First-principles data

CaNi2O4 (space group Pbcm)
functional: harmonic phonons (r2SCAN, with PBEsol+U's Born charges)
r2SCAN ZPE: 69.1 meV atom⁻¹
upper limit of the r2SCAN phonon spectrum: 663 cm⁻¹
lowest cell-doubling phonon frequency (r2SCAN, negative if imaginary): 65 cm⁻¹
upper-to-lower edge frequency ratio of the lowest phonon band gap (r2SCAN, 1 if no gap): 1
volumetric heat capacity at 298 K in the harmonic approximation (r2SCAN): 3.13 MJ/(m³·K)